Computed values

- LuOH (R-3m): HSE06 computed energy band gap 4.00 eV
- ordered Mg₀.₅Hg₀.₅Se (C2/c): PBEsol unit-cell parameter a 6.977 Å, cell length b 4.246 Å, lattice constant c 13.24 Å, mass density 6.518 g/cm3, mean nearest-neighbour distance 2.526 Å, mean interatomic distance between magnesium and its 4 nearest neighbouring atoms 2.630 Å